{"formula": "Co4LaSi", "sg": "Cmmm", "xc": "MACE-MPA-0 (machine-learned potential)", "bulk modulus [GPa]": 128}
{"formula": "In2AgAu8", "sg": "C2/m", "xc": "PET-OMAD-S (machine-learned potential)", "shear modulus (Hill average) [GPa]": 16.01, "Young's modulus (Hill average) [GPa]": 46.12, "Poisson's ratio (Hill average)": 0.440, "longitudinal speed of sound in a polycrystal [km/s]": 3.025, "transverse speed of sound in a polycrystal [km/s]": 0.990, "elastic Debye temperature [K]": 128.8}
{"formula": "CClN", "sg": "I4mm", "case": "under 1.5 GPa", "xc": "rVV10", "computed smallest direct gap [eV]": 4.673}
{"formula": "CaCsSbCl6", "sg": "P312", "case": "(0001) in-plane biaxial strain of +1%", "xc": "HSE06", "volume [Å³/atom]": 37.5}
{"formula": "CoNiGe2Si2", "sg": "R3m", "case": "+3% biaxial strain in the (0001) plane", "xc": "r2SCAN", "lattice constant a [Å]": 3.981, "lattice constant c [Å]": 18.71, "density [g/cm³]": 6.189, "mean distance to the nearest neighbour [Å]": 2.323, "shortest distance from Si to its first shell of neighbours [Å]": 2.244, "longest distance from Si to its first shell of neighbours [Å]": 2.422}
{"formula": "VGdO4", "sg": "P4/nbm", "xc": "r2SCAN", "remark": "doubtful: it includes the strain energy of another functional's geometry", "formation energy [eV/atom]": -3.21}
{"formula": "GeSb2Se4", "case": "freestanding sheet", "xc": "GW (G₀W₀@r2SCAN)", "computed smallest direct gap [eV]": 0.808}
{"formula": "tetragonal perovskite TiBaO3", "case": "+5.4% [100]/[001] shear strain", "experiment": "unstrained TiBaO3 (P4mm): refractive index = 2.4 (average)", "xc": "AK13", "onset of strong absorption (10 per μm) [eV]": 3.272, "reflectance at 589 nm [%]": 18.01, "refractive index at 589 nm": 2.474, "extinction coefficient at 589 nm": 0.000, "refractive index at 193 nm": 2.069, "extinction coefficient at 193 nm": 1.025}
{"formula": "MnO2", "sg": "Pnnm", "case": "(001) in-plane biaxial strain of +0.5%", "xc": "PBEsol", "magnetic moment [μB/atom]": 0.00}
{"formula": "VNbBr6", "sg": "P-31m", "case": "in the unit cell of NbVI6", "xc": "r2SCAN+SOC", "magnetic moment [μB/atom]": 0.25}
{"formula": "Al5P3As2", "sg": "C2", "xc": "r2SCAN", "formation energy [eV/atom]": -0.70}
{"formula": "C12H12N2S2", "sg": "P-1", "case": "under 3 GPa", "xc": "HISS+SOC", "computed band gap [eV]": 3.52}